Simulation summary

| Crystal | Symmetry | System | Method | Remark | Work function Φ [eV] | lab value |
|---|---|---|---|---|---|---|
| MgAg2 | Cmcm | (001) surface, 4.8 Å film | DFT-PBE | doubtful: the k-mesh, or the interpolation on it, may be too coarse | 4.02 | - |
| SnSiS2Te2 | - | free-standing 2D crystal | vdW-DF-C09 | doubtful | 4.71 | - |
| monoclinic NbAsP(100) slab | No. 12 | 16.1 Å thick film | DFT (LDA) | - | 4.83 | - |
| VSiC2 | P3m1 | (11-20) surface, 4.7 Å film | DFT (LDA) | - | 4.85 | - |
| trigonal WSiC2(11-20) slab | No. 156 | 6.2 Å thick film | DFT-PBEsol | - | 4.90 | - |
| AgAl | R-3m | (11-20) surface, 7.4 Å film | DFT (LDA) | - | 4.60 | - |
| orthorhombic HfNbO4(100) slab | No. 59 | 3.6 Å thick film | DFT-PBE | - | 3.38 | - |
| fcc Al(111) slab | - | 13.8 Å thick film | RPBE+D3 | - | 3.97 | work function = 4.3 eV (single crystal, (111) face) |
| tetragonal SrSnP(100) slab | No. 129 | 6.5 Å thick film | PW91 | - | 3.03 | - |
| Sc2InN3 | - | (001)-oriented film, ~10 Å thick ({110} of the parent cubic lattice), outermost Sc replaced by Ga | DFT-PBEsol | - | 5.12 | - |
| orthorhombic Cs2PdPt2Se4(110) slab | No. 69 | 8.6 Å thick film | rev-vdW-DF2 | - | 4.33 | - |
| rhombohedral TiRh(11-20) slab | No. 166 | 8.8 Å thick film | AM05 | - | 3.35 | - |
| orthorhombic Fe2CoPd(001) slab | No. 63 | 8.1 Å thick film | DFT-PBEsol | - | 4.82 | - |
| orthorhombic TiPtSi2(010) slab | No. 26 | 13.3 Å thick film | DFT-PBE | - | 4.68 | - |
| hexagonal ZrN(10-10) slab | No. 194 | 11.1 Å thick film | DFT-PBEsol | - | 2.70 | ZrN (Fm-3m): work function = 3.9 eV |
| tetragonal ordered GaSb0.5As0.5 | No. 99 | free-standing 2D crystal, 1 layer thick | PBEsol+D3 | doubtful | 4.56 | - |